When C on O's site next to Si on Zr's site in monoclinic ZrO2 (space group P21/c) (charge -1, spin 1/2, on the O site with 4 Zr at a mean 2.21 Å, about C1 symmetry, nucleus: Zr with 6 O at 2.04 to 2.30 Å and 1 C at 2.38 Å, 2.38 Å from the atom with the most spin) is calculated with r2SCAN on HSE06 geometries (remark: this charge is never the stable one), the ⁹¹Zr nuclear quadrupole coupling constant (NQCC) is -29.0 MHz and the local spin population from Voronoi analysis is 0.059 electrons.